Computed values

When a neutral Fe antisite on the Co site (next to 12 Co) in Co7Fe [Fm-3m] (iron-rich, 32 atoms/cell) is calculated with r²SCAN+rVV10, the ΔE_f is 0.00 eV.